Computed values

1. (100)-oriented In3Ga2PSb4 surface [Imm2, no. 44], 4.4 Å thick film: DFT-PBEsol γ_surf 0.4 J m⁻²
2. Mg3Zn18S9P2Te10 [Cm, no. 8], closely spaced impurity pair: DFT (LDA) (remark: doubtful: it includes the strain energy of another functional's geometry) pair interaction energy (negative = attractive) 0.125 eV
3. ordered Si0.5Ge0.3Sn0.2 [Imm2, no. 44], V_Sn^0 (next to 2 Ge and 2 Si), 30-atom cell, μi = μi(pure element): DFT-PBEsol defect formation enthalpy ΔHf 2.2 eV
4. FePt3Ni2 [Cmmm], neutral Ni-on-Pt antisite (next to 2 Fe, 6 Ni and 4 Pt), 36-atom cell, from the pure elements: DFT-PBEsol defect formation enthalpy ΔHf 0.3 eV
5. RhCoZnAl [F-43m], (110) surface, 8.2 Å film: DFT-r2SCAN WF 4.7 eV
6. Ga4AlP4As [I-4, no. 82]: DFT-r2SCAN unit-cell edge length a 8.693 angstrom, lattice constant c 5.497 angstrom
7. (100)-oriented Fe2Ir surface [C2/m, no. 12], 4.2 Å thick film: BEEF-vdW net spin moment 2.3 μB/atom
8. (100)-oriented Ag2In surface [Pnma, no. 62], 11.9 Å thick film: HISS calculated electronic band gap 0.0 eV
9. (001)-oriented Au3Cu2 surface [C2/m, no. 12], 4.5 Å thick film: DFT-PBEsol γ_surf 1.4 J m⁻²; vs observed: Cu0.4Au0.6 (alloy): mean surface energy 0.91 J/m² (1123 K)
10. ferroelectric orthorhombic zirconia, H_O (4-fold site), dopant: H, 6.25%: DFT (LDA) (remark: doubtful: the moment doesn't fit the electron count, so bands are partly filled on this k-mesh) net spin magnetic moment per cell 0.589 Bohr magnetons, largest single-site spin moment (m_max) 0.090 Bohr magnetons
11. Sc2TiGa9 [P4/mmm], Si substituting for Ga (site 4 of 4), 1 in 18: rev-vdW-DF2 (remark: doubtful: it includes the strain energy of another functional's geometry) substitution energy E_sub 0.5 eV
12. AgVF6 [C2/m, no. 12]: HSEsol+SOC (remark: doubtful) direction-averaged hole mass mh (harmonic mean) 1.722 m_e
13. Cu2Au2InSb [Imm2, no. 44]: DFT-r2SCAN calculated electronic band gap 0.0 eV
14. Sc5CSe4 [I4/m, no. 87], Br_Se, 1 in every 12 substituted: DFT-PBEsol substitution energy E_sub 1.1 eV
15. Nb2Cu3Al [P6_3/mmc, no. 194], Cu_Al^0, 36-atom cell, μi = μi(pure element): r²SCAN+D3(BJ)-ATM (remark: doubtful: it includes the strain energy of another functional's geometry) defect formation enthalpy ΔHf 1.4 eV
16. α′-Ag3In [Pm-3m, no. 221], Lu_Ag, 1 in every 24 substituted: optB86b-vdW (remark: doubtful) DOS within ~0.4 eV of EF 0.334 states/eV per atom
17. (100)-oriented SrMg2Sn2 surface [P4/nmm, no. 129], 7.1 Å thick film: r²SCAN+rVV10 E_vac − E_VBM 3.1 eV
18. Pd5PtSn8 [P2/m]: MACE-MPA-0 (machine-learned potential) bulk modulus B 84 GPa
19. (001)-oriented ordered Ge0.5Si0.5O2 surface [P2_1/c, no. 14], 7.0 Å thick film: HSE06@PBE CBM depth below vacuum 3.6 eV
20. (11-20)-oriented PdCo2NiGe2 surface [P3m1, no. 156], 6.0 Å thick film: DFT-r2SCAN DOS within ~0.2 eV of EF 0.502 states/eV per atom, degree of spin polarisation around EF -14.44 %, largest single-site spin moment (m_max) 1.642 Bohr magnetons
21. Hf3PtCu2Zn3 [P31m, no. 157], Cu_Hf^0, 27-atom cell, μi = μi(pure element): DFT-r2SCAN defect formation enthalpy ΔHf 1.8 eV
22. ordered Ge0.6Si0.4 [Imm2, no. 44], Ge_i^0, 30-site supercell, μ_Ge at the Ge-rich limit: r²SCAN+rVV10 (remark: doubtful) defect formation enthalpy ΔHf 4.5 eV
23. Hf2Pt3S7Se3, V_Se^0 (site 1 of 3) in a sheet, 30-atom cell, μi = μi(pure element): DFT-HSE06 (remark: doubtful: it includes the strain energy of another functional's geometry) defect formation enthalpy ΔHf 2.9 eV
24. W4Mo4Cr [Fmmm], (010) surface, 18.7 Å film: vdW-DF-C09 WF 4.0 eV